Calculated properties

perovskite CaCoH3, no spin / r2SCAN meta-GGA / ρ 4.05 g/cm³ / crystal binding energy relative to isolated atoms 3.18 eV per atom / density of states at the Fermi level 0.283 per eV per atom
ArAs2 [P-3m1, no. 164] / r²SCAN+D4 / ρ 3.43 g/cm³ / energy relative to competing phases 26 meV per atom
K2NaAlH5 [C2] / r2SCAN meta-GGA / ρ 1.66 g/cm³ / energy relative to competing phases 30 meV per atom / crystal binding energy relative to isolated atoms 2.29 eV per atom
NiSiP2 [P-4m2, no. 115] / r2SCAN meta-GGA / ρ 3.70 g/cm³ / energy relative to competing phases 56 meV per atom / crystal binding energy relative to isolated atoms 4.34 eV per atom / density of states at the Fermi level 0.40 per eV per atom
MnGe2F6 [C2/c] / r²SCAN+U / ρ 2.80 g/cm³ / energy relative to competing phases 53 meV per atom
Co3Be2Si [Immm, no. 71] / r2SCAN meta-GGA / ρ 6.81 g/cm³ / energy relative to competing phases -16 meV per atom / crystal binding energy relative to isolated atoms 4.84 eV per atom / density of states at the Fermi level 0.24 per eV per atom
LaNiReO6 [P21/m, no. 11] / DFT (PBEsol) / ρ 7.10 g/cm³
Zr2Nb5Ga [P4/mmm] / DFT (PBE) / ρ 7.86 g/cm³ / energy relative to competing phases 47 meV per atom / crystal binding energy relative to isolated atoms 6.37 eV per atom / density of states at the Fermi level 1.22 per eV per atom
Ca2Pd3Ge [R-3m, no. 166] / r2SCAN meta-GGA / ρ 6.99 g/cm³ / energy relative to competing phases -24 meV per atom / crystal binding energy relative to isolated atoms 4.20 eV per atom / density of states at the Fermi level 0.27 per eV per atom
LuPdGa [P-62m] / DFT (PBE) / ρ 10.17 g/cm³ / energy relative to competing phases 8 meV per atom / crystal binding energy relative to isolated atoms 4.36 eV per atom / density of states at the Fermi level 0.73 per eV per atom
PNH3Cl3 [P-1, no. 2] / r²SCAN+D4 / ρ 1.77 g/cm³ / energy relative to competing phases 137 meV per atom
K2PtH4 [I4/mmm, no. 139] / r2SCAN meta-GGA / ρ 3.62 g/cm³ / energy relative to competing phases -37 meV per atom / crystal binding energy relative to isolated atoms 2.88 eV per atom